We ran DFT-PBE on a (110) slab of potassium (K) (~11 Å thick, outermost K replaced by Cs) and found that its density of states within about 0.2 eV of the Fermi energy is 1.152 states/eV per atom. When a neutral Nb vacancy in Ti2NbCN2 (P3m1) (24-atom cell) is calculated with DFT-PBEsol, the density of states within about 0.4 eV of the Fermi energy is 0.343 states/eV per atom.